Calculated properties

- F-43m AlAs host with silicon incorporated at 1.56% of the aluminum lattice positions (3.4×10²⁰ cm⁻³), periodic array of neutral dopants, at the undoped r2SCAN lattice, no spin-orbit coupling: r2SCAN meta-GGA (remark: not checked against measurements) free-electron count per dopant 1
- wurtzite GaN (P6_3mc), complex of N-site P and Ga-site Be (P_N–Be_Ga), charge 0, Cs symmetry, local vibrational mode: the highest of 6, mainly a stretch of P-Be, in a phonon gap: r2SCAN meta-GGA fraction of the mode's kinetic energy localized on the defect's Be atom 0.47, proportion of the vibrational mode's kinetic energy carried by an N neighbour 1.74 Å away from the Be of the defect (greater share of 2 such neighbours) 0.11, proportion of the vibrational mode's kinetic energy carried by an N neighbour 1.74 Å away from the Be of the defect (lesser share of 2 such neighbours) 0.08, modal KE fraction (N neighbour, 1.73 Å from defect Be) 0.07, fraction of the mode's kinetic energy on a P atom 2.22 Å from the defect's Be atom 0.07, tilt of the defect Be atom's oscillation direction away from the c-axis 69 degrees
- wurtzite ZnO, Zn-site Ta (Ta_Zn), in its lowest form at each charge: HSE06 hybrid DFT (remark: not checked against measurements) lowest diagonal component of the elastic dipole tensor in its principal axes, for charge state +3 and a Fermi level at the valence band edge (positive if it swells the crystal) 12.8 eV, elastic dipole P_mid (intermediate eigenvalue, positive for outward expansion of the crystal), charge +3, EF = VBM 20.0 eV, highest elastic dipole principal value for the defect with charge +3, Fermi level at the top of the valence band (expansion positive) 20.0 eV
- wurtzite BeO, complex of the H interstitial and Be-site Li (H_i–Li_Be), charge 0: r2SCAN meta-GGA Bader effective charge of an individual O atom at a distance of 1.7 Å from the defect center -1.68 e, Bader effective charge of an individual O atom at a distance of 1.8 Å from the defect center -1.54 e, mean Bader charge on 2 O atoms at 1.9 Å from the defect centre -1.68 e, Bader effective charge of an individual Be atom at a distance of 2.6 Å from the defect center 1.72 e, Bader effective charge of an individual O atom at a distance of 2.7 Å from the defect center -1.72 e, mean Bader charge on 3 Be atoms at 2.7 Å from the defect centre 1.72 e
- (101) face of alpha-cristobalite SiO2 carrying 4.9 hydroxyls per square nanometre as single silanols, C atom (in C10H10O3Y; bonded to H, 2 C and Y; C-C 1.41 to 1.42 Å, C-Y 2.61 Å; one of 7 alike) of the adsorbed product of the step O-Y(C5H5)2* + O3 → O-Y(C5H5)(C5H5O3)* (earlier: YCp3 binds at O-H and loses Cp as CpH), coverage 0.61 per nm²: r²SCAN ΔSCF on r²SCAN+rVV10 geometries (remark: its lab check passed, but had no case like this; the product may have lower forms) BE(C 1s) relative to E_vac of the surface prior to adsorption (single-line experimental calibration) 289.51 eV
- amorphous In-Ga-Zn oxide (In:Ga:Zn = 1:2:1), O atom (neighbours Ga at 1.86 Å (which has 4 O), Ga at 1.93 Å (4 O), Ga at 2.14 Å (5 O), Zn at 2.24 Å (6 O)), defect-free, quenched sample 7, 1 eV broadening, energy scale calibrated to ZnO's measured peak: r²SCAN with half a core hole (remark: such values missed their lab check; a learned potential made the glass) X-ray absorption onset E_onset at the O K edge (0.25 Mb criterion) 532.79 eV, O K-edge absorption centroid position in the 528–548 eV window 538.91 eV, O K-edge XAS peak position (1st of 3 peaks) 534.9 eV, O K-edge NEXAFS peak energy (2nd peak out of 3) 537.9 eV, energy of the 3rd of 3 peaks in the O K-edge XAS spectrum 539.8 eV
- a-InGaZnO (In:Ga:Zn = 2:1:3), O atom (bonded to 1 In and 2 Zn; to 2 In and 2 Zn without the defect; 2.28 Å from the defect) at an O vacancy holding two H (charge +2; as one H on metal and a hydroxyl; the missing O was bonded to 1 Ga and 3 Zn; nearest metals Zn at 1.9 Å, Zn at 2.0 Å, Zn at 2.3 Å, Ga at 3.1 Å and Zn at 3.4 Å): r2SCAN meta-GGA (remark: not checked against measurements; a learned potential made the glass; without the cell's charged background, about 0.2 eV higher per unit of positive charge; with the core hole its sign may differ) O 1s XPS binding energy shift (initial-state approximation) referenced to the mean of all O sites in the defect-free film -0.32 eV, initial-state O 1s core-level binding energy shift relative to the same atom in the defect-free structure 0.02 eV
- reaction Rh(EtCp)(chd)* + O* → Rh(chd)* + cyclo[C(CH2CH3)CH(O)CHCHCH]* on Rh(100), chd: 1,3-cyclohexadiene: harmonic transition-state theory on r²SCAN+rVV10//rev-vdW-DF2 (remark: the same calculation in rev-vdW-DF2 missed its lab check on barriers; the path may rise further; only an estimate, as no saddle converged) log10(kf/s⁻¹) at 200 °C, per site at unit coverages 6.5, log10(kf/s⁻¹) at 300 °C, per site at unit coverages 7.5, log10(kf/s⁻¹) at 400 °C, per site at unit coverages 8.3, log10 of the reverse rate coefficient in s⁻¹ per surface site at 300 °C, for unit coverages of the reacting species -10.3
- product complex of the gas-phase ligand exchange V(N(CH3)2)4 + AlH3 → VH(N(CH3)2)3 + AlH2(N(CH3)2), doublet: ωB97X-D3(BJ) V-N bond length (bond that breaks during the reaction) 2.20 Å, MBO(V–N) for the bond broken during the reaction 0.41, Al-H bond length (bond that breaks during the reaction) 3.96 Å, MBO(Al–H) for the bond broken during the reaction 0.00, V–H distance (bond formed in the reaction) 1.65 Å, Mayer bond order of the new V–H bond made by the reaction 0.91
- a-InZnO (In:Zn = 1:5), O atom (bonded to 1 In and 3 Zn; 3.89 Å from the defect) at interstitial H (charge -1; as a hydroxyl; nearest metals Zn at 2.5 Å, Zn at 2.6 Å, Zn at 2.6 Å, Zn at 2.7 Å and In at 2.7 Å): r2SCAN meta-GGA (remark: such values missed their lab check; a learned potential made the glass; it may ionize in a larger cell; metals trap two of the electrons, and in HSE06 such forms are almost never as stable as charge +1; includes a lasting rearrangement of the glass) ¹⁷O C_Q -2.65 MHz, ηQ 0.03
- Hf0.5Zr0.5O2 on Si(001) with an interfacial SiO2 layer, O vacancy (charge 0; 0.1 Å into the amorphous SiO2 from the Si/SiO2 interface at the channel's upper face; nearest its centre are Si at 1.3 Å, Si at 1.3 Å and O at 2.2 Å) in a stack: PBEsol on HSE06 geometries (remark: atoms' shifts narrowly missed their lab check; one small model of the interface) defect-induced initial-state Si 2p CLS of a single atom at 3.6 Å from the centre of the defect 0.08 eV, mean defect-induced chemical shift of the silicon 2p binding energy (initial state, 2 atoms at 3.7 Å from the defect centre) -0.05 eV, mean defect-induced chemical shift of the oxygen 1s binding energy (initial state, 2 atoms at 3.8 Å from the defect centre) 0.00 eV, mean defect-induced chemical shift of the oxygen 1s binding energy (initial state, 2 atoms at 3.9 Å from the defect centre) -0.01 eV, defect-induced initial-state Si 2p CLS of a single atom at 4.2 Å from the centre of the defect -0.01 eV
- amorphous La2Si2O7, reaction La-O + H2 → La-H + H-O of one molecule with one La-O bond, at one 2.43 Å bond picked as typical, with the attacked La bonded to 8 O, and the leaving O to 1 Si and 2 La at angles of 108° and 157° to the bond: PBE0-D3(BJ) on r²SCAN+rVV10 geometries (remark: a learned potential made the glass) calculated HOMO–LUMO gap at Γ of the initial molecule-free cell 6.59 eV, calculated Γ-point electronic gap of the cell in the initial state (molecule in place, not yet reacted) 6.65 eV
- S diffusion along the coincidence interface of Ru(0001) with Si-terminated 3C-SiC(111), matched at 4:3 surface cells, rotated by 30°, SiC strained by 1.4% and 1.4%: r2SCAN meta-GGA (remark: this method missed its lab check; an idealized interface) energy of substitutional S relative to the lowest-energy S configuration there 0.00 eV, ΔE(S_Ru–V_Ru) vs. the lowest-energy S configuration there 1.07 eV, ΔE_int for S (interstitial or interstitialcy, relative to the most stable S state there) 1.36 eV
- Ir(111) surface with a 1/4 ML (2×2) oxygen overlayer in fcc hollow sites, In atom (bonded to 3 Cl, and to 3 Ir of the surface) of intact adsorbed InCl3, coverage 0.98 per nm²: PBEsol ΔSCF on r²SCAN+rVV10 geometries (remark: not checked against measurements; partly dissociated, with a bond stretched by over 18%) EB(In 3d5/2) + Φ(adsorbate-free surface) − EB(In 3d5/2 of In bonded to 3 Cl in gas-phase InCl3) -3.34 eV
- clean β-Si3N4(0001) surface, band of the antisymmetric Si-N stretch of N bonded to three Si (mixed with the skeletal bend at Si bonded to four N; the lower in wavenumber of 2 such; one mode per cell) at the reacting site after the step SiMe3(NMe2) → SiMe3* + NMe2*, 1.5 nm² cell: r²SCAN+rVV10 (remark: such values missed their lab check in r2SCAN+rVV10; the product may have lower forms) harmonic vibrational frequency 866 cm^-1, harmonic frequency ω of the deuterated analog (D for H) 861 cm^-1
- SiO2 on Si0.5Ge0.5(001) pseudomorphic to Si, Si dangling bond (backed by two Si and one Ge, a model of the Pb1 centre) near the interface, 1.0 Å into the Si0.5Ge0.5 from interface 1, total charge 0, reaction: Si• + HF → Si-F + H: r2SCAN meta-GGA (remark: one path at one site in one model; a route with other bond changes is lower; the released atom ends up bonded, not free; not checked against measurements) transition-state energy relative to the isolated neutral dangling bond and gas-phase HF 1.49 eV
- bixbyite In2O3, complex of In-site Si and In-site Mo (Si_In–Mo_In), charge +2, spin 1, on the In site with 6 O at a mean 2.19 Å and the In site with 6 O at a mean 2.19 Å, about C1 symmetry, nucleus: Si with 4 O at 1.68 to 1.70 Å, part of the defect, 3.38 Å from the atom with the most spin: r²SCAN on HSE06 geometries atomic spin population (Voronoi partitioning) 0.002 electrons
- aqueous oxidation of the Si-H bond of Si(OSiH3)2(SiH3)-H (a cluster model of silicon's native oxide) by peracetic acid with HF, 3 further explicit waters, etchant at 1 mol/L, its parts already together, multistep oxidation: r²SCAN-D4/SMD//B3LYP-D4 (remark: this method missed its lab check) relative Gibbs energy of the pre-reactive complex (25 °C, separated reactants as zero) 30.0 kJ mol⁻¹, ΔG‡(TS1) vs. separated reactants (Si–O formation + H transfer, 25 °C) 57.9 kJ mol⁻¹, Gibbs free energy of the intermediate (adduct) relative to the separated reactants at 25 °C 54.6 kJ mol⁻¹, relative Gibbs free energy of transition state 2 vs. separated reactants, H–O bond forming, Si–H and O–O bonds breaking and 2 H transfers, at 25 °C 56.8 kJ mol⁻¹, Gibbs energy ΔG of the post-reactive complex relative to the reactants at infinite separation (25 °C) -432.1 kJ mol⁻¹
- a-Al2O3-coated a-InGaZnO4, O atom (bonded to 1 H at 1.00 Å, 1 Ga at 1.90 Å and 1 Zn at 1.95 Å; bonded to the added H; 1.5 Å into the amorphous InGaZnO4 from the interface) at an O vacancy with added 2 H (charge +2; 1.7 Å into the amorphous InGaZnO4 from the interface) in a stack: PBEsol ΔSCF on HSE06 geometries (remark: atoms' shifts narrowly missed their lab check; one small model of the interface) ΔBE (O 1s, same atom, with defect minus without) 2.45 eV, O 1s initial-state shift referenced to the same atom without the defect 1.89 eV, core-hole screening contribution to the O 1s shift with respect to the same atom in the absence of the defect 0.56 eV
- gaseous La(NMe2)2(OH), name: bis(dimethylamido)(hydroxo)lanthanum: binary-encounter-Bethe (BEB) theory on G0W0 levels//ωB97X-D3(BJ) (remark: not checked against measurements) total EI cross section (8 eV) 0.168 Å², total EI cross section (10 eV) 1.14 Å², total EI cross section (12 eV) 2.65 Å², total EI cross section (15 eV) 5.45 Å², total EI cross section (20 eV) 11.1 Å², total EI cross section (30 eV) 18.9 Å²
- bare TiN(100), surface Ti atom (bonded to 5 N, and to O of the adsorbate; 0.2 Å above the adsorbate-free surface's top heavy atom) beside intact adsorbed HCHO, coverage 0.86 per nm²: r²SCAN on r²SCAN+rVV10 geometries Bader effective charge of titanium in the ground state 2.01 e, Ti Bader charge (core-hole state, incl. hole charge) 1.65 e
- interstitial Ga near the interface of amorphous HfO2 on amorphous In3GaZn2O8, 2.6 Å into the amorphous In3GaZn2O8 from interface 2, bonded to 4 O at charge +3, Fermi level at the VBM of amorphous In3GaZn2O8, against α-Ga: HSE06 hybrid DFT (remark: one site in one model; includes a wider rearrangement of the stack; a hybrid's energy for a metal is a doubtful reference; not checked against measurements) E^f (q = +3) -7.57 eV
- solid Zn(C8H14NO)2 (C8H14NO has SMILES CCCN=C(C)C=C(C)[O-]), molecular crystal, space group C2, 2 formula units per primitive cell: r²SCAN+rVV10//rev-vdW-DF2 (remark: the same calculation in rev-vdW-DF2 missed its lab check on differences between like compounds; melting and decomposition are ignored) base-10 logarithm of the vapor pressure in Pa at 25 °C -6.6, base-10 logarithm of the vapor pressure in Pa at 125 °C -0.3, base-10 logarithm of the vapor pressure in Pa at 175 °C 1.8, base-10 logarithm of the vapor pressure in Pa at 225 °C 3.5, temperature giving 1 Torr saturation vapor pressure over the solid 456 K
- aqueous [Hf(C2H3O2)(OH)2(H2O)4]⁺, distorted dodecahedral, singlet, ligand bound by 2 carboxyl O; ligand, in any protonation state: acetate: B3LYP-D4/C-PCM with no outer waters smallest bond length r(Hf–O) to a ligand carboxyl group 2.278 Å, longest Hf–O(carboxyl) bond length 2.331 Å, length of the shortest Hf–OH bond 2.018 Å, max. hafnium–hydroxide bond length r(Hf–OH) 2.023 Å, shortest Hf–OH2 bond length 2.309 Å, d_max(Hf–OH2) 2.369 Å
- vapor-phase conversion of SiH(CH3)3 and SiH4 into SiH2(CH3)2 and SiH3CH3 by exchange of ligands: PBE0-D3(BJ)//ωB97X-D3(BJ) (remark: not checked against measurements) enthalpy barrier at 298 K with respect to the free reactants on the singlet potential energy surface 270.1 kJ mol⁻¹
- 4H-SiC (P63mc), Re on Si's site, 4H polytype, hexagonal (h) Si site, charge +1, 2 unpaired electrons, no free-carrier scattering, 1e20 defects/cm³: PBEsol (partly with r²SCAN force constants) + T-matrix and Boltzmann transport (remark: the same calculation in r2SCAN missed its lab check on dopants that give free carriers; the defect's scattering is probably a little low; leaves out scattering by the defect's spin or reorientation; from a small supercell, whose images affect the defect strongly) 300 K lattice thermal conductivity k⊥c 131 W/(m·K), κph(300 K) along c 117 W/(m·K)
- MoS2, 6 layers, stacked AbA BcB CaC BcB CaC AbA, sites lettered from the bottom, anions in capitals: r²SCAN+rVV10 (remark: not checked against measurements) CBM weight on layer 5 from the bottom 0.00 %, CBM weight on layer 6 from the bottom 0.00 %
- a-InGaZnO (In:Ga:Zn = 4:1:1), O atom (bonded to 1 In, 1 Ga and 1 Zn at 1.82 to 2.23 Å), defect-free, quenched sample 7: LAK on r²SCAN geometries (remark: such values missed their lab check; a learned potential made the glass) ¹⁷O C_Q 5.52 MHz
- hydroxylated anatase TiO2(001), with 4.7 terminal OH per nm², reaction OH* + H2O2 → OOH* + H2O (surface group's replacement), 1.28 nm² cell: HSE06-D3(BJ)//r²SCAN+rVV10 (remark: not checked against measurements; a higher saddle may lie on the way) activation energy with respect to the adsorbed reactant 0.91 eV, ΔETS with reactants at infinite separation as reference 0.08 eV, reverse barrier from the adsorbed products 0.51 eV, overall energy barrier including desorption (largest rise from any state to a later one) 0.94 eV
- HfO2 (Pca2_1), polar orthorhombic structure, axes b < c < a, in tension along [100], other stresses relaxed: RPBE (remark: not checked against measurements; the functionals may not fail in the same way; the crystal gives way abruptly) engineering strain corresponding to the ideal tensile strength 2.1 %
- In vacancy near the interface of pseudomorphic In0.5Ga0.5As on InP(001), 8.1 Å into the In0.5Ga0.5As from interface 1, at a site bonded to 4 As: HSE06 hybrid DFT (remark: one site in one model; a metastable level; this method missed its lab check) ε_vert(-1→-2) − E_VBM(In0.5Ga0.5As) 0.52 eV, reorganisation energy released in charge state -2 after vertical charge transition from -1 0.17 eV, ε_vert(-2→-1) − E_VBM(In0.5Ga0.5As) 0.19 eV, reorganisation energy released in charge state -1 after vertical charge transition from -2 0.16 eV, ΔQ = (Σ mi ΔR_i²)^½ between charge states -1 and -2 3.9 amu^½ Å
- diamond (C), substitutional Mg (Mg_C), neutral, 2 unpaired electrons: r²SCAN + T-matrix (remark: not checked against measurements; leaves out scattering by the defect's spin or reorientation; rough, as its spin state depends on the k-points; rough, as a distortion around the defect is nearly unstable; sensitive to a small gap between the defect's levels) frequency of the lowest phonon-scattering resonance, sharp or broad, determined from scattering phase shifts 3.5 THz